Simulation summary

rhombohedral ordered Ba0.25Ca0.75Al2 in R3m, neutral Al vacancy (site 3 of 4), 48-atom cell, chemical potentials of the pure elements by rVV10 (remark: doubtful: it includes the strain energy of another functional's geometry) => formation energy E_f 1.2 eV
hexagonal Pd2 Pt1 Sc3 Sn3 in P-6 by TM => reflectivity at 589 nm 53.84 %, refractive index at a wavelength of 589 nm 3.676, Im(ñ) at 589 nm 3.161, refractive index at a wavelength of 193 nm 1.303, Im(ñ) at 193 nm 2.249
triclinic S5 Se1 Zr3 in P1 by HSE06+D3(BJ) => calculated largest energy gap near the Fermi level 1.516 eV, calculated energy gap between occupied and unoccupied states 1.516 eV
Ga2PAs, (110) film, about 10 Å thick by r2SCAN => conduction band minimum below the vacuum level 4.2 eV
(010)-oriented orthorhombic Cu1 Fe5 Ni6 surface in Cmmm, thickness t = 10.5 Å by PBEsol => mean density of states in a window of roughly ±0.2 eV centred on EF 0.922 states/eV per atom, spin polarisation near the Fermi level -52.80 %, maximum atom-resolved spin moment 3.031 Bohr magnetons
(101)-oriented tetragonal Pt1 Y5 Zn4 surface in P4/mmm, thickness t = 10.4 Å by r2SCAN => mean density of states in a window of roughly ±0.2 eV centred on EF 0.834 states/eV per atom
cubic Bi4 U1 Y3 in Pm-3m by HSE06 => magnetization M 0.4 Bohr magnetons per atom
monoclinic Ac1 Bi1 Na2 Se4 in P2/m, neutral Na-on-Bi antisite defect, 32-atom simulation cell by r2SCAN+D3(BJ)-ATM (remark: doubtful) => net magnetic moment of the simulation cell (spin only) 0.000 Bohr magnetons
KPdH in Cmcm, (100) surface, 8.2 Å film by r2SCAN => surface formation energy 0.4 J m-2
trigonal Be1 Se3 Zn2 in P3m1 by r2SCAN => GH 34.95 GPa, Young's modulus (Voigt–Reuss–Hill average) 89.71 GPa, Voigt-Reuss-Hill Poisson ratio ν_VRH 0.283, aggregate compressional wave velocity VP 4.814 km s⁻¹, aggregate shear-wave velocity VS 2.647 km s⁻¹, ΘD (elastic) 318.9 K
rhombohedral C18 La1 W17 in R3m by AM05 => mean density of states in a window of roughly ±0.4 eV centred on EF 0.292 states/eV per atom
tetragonal B2 Co2 Hf1 in I4/mmm by PBEsol => mean density of states in a window of roughly ±0.4 eV centred on EF 0.469 states/eV per atom
thortveitite-type In2Ge2O7 in C2/m, Cu substituting for Ge, 1 in 6 by HSE06 => calculated largest energy gap near the Fermi level 1.823 eV, calculated energy gap between occupied and unoccupied states 1.823 eV, net magnetic moment of the simulation cell (spin only) 1 Bohr magnetons, maximum atom-resolved spin moment 0.346 Bohr magnetons; vs measured: undoped In2Ge2O7 (C2/m): band gap = 4.43 eV
tetragonal Ag1 Al1 Mg2 Te4 in I-42m, substitutional Cd on the Al site, 1/5 substitution by r2SCAN => unit-cell edge length a 6.443 Å, unit cell dimension c 12.54 Å, average distance from the dopant site to its 4 nearest neighbors 2.815 Å, relative change in volume per atom 0.890 %
(100)-oriented orthorhombic As1 Cr1 Te1 surface in Pca2_1, thickness t = 12.6 Å by PET-OMat-S (machine-learned potential) => surface formation energy 0.6 J m-2
trigonal As1 Pt1 in P-3m1, neutral As vacancy, 36-atom simulation cell by r2SCAN => mean density of states in a window of roughly ±0.4 eV centred on EF 0.395 states/eV per atom